DFT results

At the PBE0@PBE level, A-La$_2$O$_3$ (applied [1$\bar{1}$00]–[11$\bar{2}$0] shear of +4.5%) shows a computed smallest direct gap of 6.584 eV. Experimentally, La2O3 (C-form, Ia-3) has an optical gap of 5.6 eV (film, onset of strong absorption, UV absorption edge).